Task: estimate the HSE06 result for an oxygen-for-nitrogen substitution (site 2 of 2) in Hf5N4 (R-3m) (1-in-16 replacement).
Answer: substitution energy -0.8 eV

Task: estimate the r2SCAN result for the Zr2Ni4InGa (11-20) surface (P-3m1) (10.4 Å thick).
Answer: work function 4.4 eV

Task: estimate the r2SCAN result for a chromium-for-niobium substitution in L12 NbRu3 (Pm-3m) (1-in-8 replacement).
Answer: density of states within about 0.4 eV of the Fermi level 1.020 states/eV per atom

Task: estimate the r2SCAN result for the Ta4FePt (101) surface (P4/mcc) (3.9 Å thick).
Answer: density of states within about 0.2 eV of the Fermi level 0.878 states/eV per atom

Task: estimate the HSE12s result for the SrZn2Ge2 (100) surface (P4/nmm) (4.3 Å thick) (remark: doubtful).
Answer: density of states within about 0.2 eV of the Fermi level 0.497 states/eV per atom

Task: estimate the PBEsol result for Ni8Sb (I4/mmm) (remark: without LO-TO splitting).
Answer: highest zone-center phonon frequency 279 cm-1

Task: estimate the PBEsol result for a lanthanum-for-tantalum substitution in C40 TaSi2 (1-in-18 replacement).
Answer: substitution energy 3.7 eV

Q: What does HSE06 give for a phosphorus-for-germanium substitution in GeSi7 (C2/m) (1-in-6 replacement) (remark: doubtful: it includes the strain energy of another functional's geometry)?
A: The substitution energy is 0.5 eV.

Q: What does PBEsol+DMFT give for Ru4Co5 (I4/mmm)?
A: The calculated band gap is 0.0 eV.

Q: What does r2SCAN give for Sr3PbCu2O4F4 (Amm2)?
A: The mean distance from Pb to its 8 nearest neighbours is 2.594 Å.

Task: estimate the rVV10 result for a sulfur-for-tellurium substitution (site 1 of 3) in HfTe3 (P2_1/m) (1-in-24 replacement).
Answer: substitution energy -0.8 eV

Task: estimate the GAM result for a zinc-for-aluminum substitution in Zr2V3Al (R-3m) (1-in-4 replacement).
Answer: substitution energy 0.8 eV

Q: What does WC give for the Pb5SSe2Te2 (010) surface (C2/m) (4.4 Å thick)?
A: The electron affinity is 3.2 eV.

Q: What does TM give for the (110) surface of Ti4PdS8 (I-4m2) (9.9 Å film) (remark: doubtful: it includes the strain energy of another functional's geometry)?
A: The surface energy is 0.4 J/m2.

Task: estimate the vdW-DF-cx result for a neutral zirconium-on-zinc antisite in ZrMoZn4 (F-43m) (calculated in a cell of 24 atoms) (remark: doubtful: the average over energy may be far from the value at the Fermi level itself, and can even change the other way).
Answer: density of states within about 0.4 eV of the Fermi level 0.592 states/eV per atom

Task: estimate the HSE06 result for the MgHg2SSe2 (010) surface (Cmc2_1) (10.9 Å thick).
Answer: mean distance to the nearest neighbour 2.506 Å, distance between the film's outermost nuclei 9.103 Å and shortest distance between two atoms 2.353 Å